DFT results

r²SCAN gives VTcGa in I4mm a net magnetic moment of 0.00 μB per atom.
r²SCAN gives YPdGa in Pnma a calculated band gap of 0.00 eV.
the RPA on formation and cohesion (on r2SCAN's orbitals) predicts that AuGa2 in Fm-3m has a cohesive energy by the RPA of 3.09 eV per atom and a formation energy by the RPA of -0.174 eV per atom.
r2SCAN+rVV10 gives Na2MgH4 in I4/mmm a density of 1.46 g/cm³, an energy above competing phases of 18 meV/atom and a cohesive energy of 2.22 eV/atom.
PBEsol+DMFT at 600 K with a fixed double counting, paramagnetic predicts that NaNi4P3 in P4/mmm has a paramagnet's gap by DMFT of 0.0 eV, a mass enhancement by DMFT of 1.28, an electronic heat capacity coefficient γ by DMFT, per formula unit of 13.3 mJ/(mol K²), a largest instantaneous local moment along one axis by DMFT of 1.00 μB and a paramagnet's largest lasting local moment along one axis by DMFT of 0.07 μB.
diffusion Monte Carlo on cohesion (with LDA's fixed nodes) gives Sr3MgO4 in Amm2 a cohesive energy by diffusion Monte Carlo of 4.99 eV per atom.
r²SCAN predicts that CaAg2Se2 in P-3m1 has a shear modulus of 24 GPa and a Young's modulus of 63 GPa.
r²SCAN gives NaSr2 in P4/nmm a bulk modulus of 11 GPa.
HSE predicts that Na2Mg(CO3)2 in R-3 has a calculated band gap of 6.58 eV.
derived from the RPA on the spins' coupling (on r2SCAN+U's orbitals) gives α-MnF4 (remark: too small to rank the orders) an absolute difference in energy between parallel spins and the best other order by the RPA of 4.6 meV per magnetic atom.
r2SCAN+DMFT at 600 K gives MgMo2O4 in Fd-3m a magnetic ions' share of the states at the poorer edge of the gap by DMFT, taken as 0 if there is no gap or a wide band sets it of 0.00 %.
r²SCAN gives CaPbTi2O6 in R3 a volume of 11.9 Å³ per atom.
r²SCAN gives CoBe3 in I4/mmm a shear modulus of 110 GPa and a Young's modulus of 269 GPa.
r²SCAN gives rock-salt LaSb a net magnetic moment of 0.00 μB per atom.
r²SCAN gives Hf2ZnB2 in P-6m2 a volume of 13.8 Å³ per atom.
r²SCAN predicts that MgMnCo4 in F-43m has a largest atomic moment of 3.81 μB, a magnetisation of 1.64 T, a size of the spin polarisation at Fermi level of 58 % and a lead of parallel spins over the best other order of 155 meV per magnetic atom.
r2SCAN+rVV10 gives LiYS2 in R-3m a shear modulus of 33 GPa and a Young's modulus of 83 GPa.
r2SCAN+rVV10 gives AgSbTe in C2/m a formation energy of -0.03 eV per atom.
r2SCAN+rVV10 predicts that the Cs2TlAgF6(1 1 0) surface in Fm-3m has an ionization potential of 6.03 eV.
HSE predicts that Ni2Mo3O8 in P63mc has a net magnetic moment of 0.00 μB per atom.
r2SCAN+rVV10 gives the RbSrCl3(10-17) surface in R-3 (remark: perhaps lowered by a distortion) a surface energy of 0.23 J/m².
diffusion Monte Carlo on cohesion (with LDA's fixed nodes, against r2SCAN) gives RbCO2F in P21/c a correction by diffusion Monte Carlo to the cohesive energy of -0.06 eV per atom.
r2SCAN+U predicts that Ni4(PO4)3 in I-42d has a formation energy of -1.93 eV per atom.
r²SCAN gives Mn2CoGe in Imm2 a magnetisation μ0M in r2SCAN of 0.00 T.